{"formula": "wurtzite AlN", "sg": "P6_3mc", "case": "complex formed by a Mg dopant on an Al site and a Zr dopant on an Al site (Mg_Al–Zr_Al), charge -1, spin 1/2, about Cs symmetry, nucleus: N with 3 Al at 1.86 to 1.87 Å and 1 Zr at 2.25 Å, 2.25 Å from the atom with the most spin", "xc": "r²SCAN on HSE06 geometries", "remark": "in a test radical the isotropic part was over 25% off the all-electron value", "isotropic ¹⁴N hyperfine coupling a [MHz]": -0.50, "axial ¹⁴N hyperfine coupling b (A∥ = a + 2b) [MHz]": 1.43}
{"formula": "wurtzite GaN", "case": "complex formed by a Cd dopant on a Ga site and a N vacancy (Cd_Ga–V_N), charge +1, spin 1/2, about Cs symmetry, nucleus: N with 4 Ga at 1.90 to 1.97 Å, 3.65 Å from the atom with the most spin, mean of 2 alike", "xc": "DD-PBE0 on HSE06 geometries", "remark": "this charge is never the stable one", "isotropic ¹⁴N hyperfine coupling a [MHz]": 4.22, "axial ¹⁴N hyperfine coupling b (A∥ = a + 2b) [MHz]": 1.61, "quadrupole coupling eQVzz/h of ¹⁴N [MHz]": 0.69, "net spin on the atom (in its Voronoi cell) [electrons]": 0.030}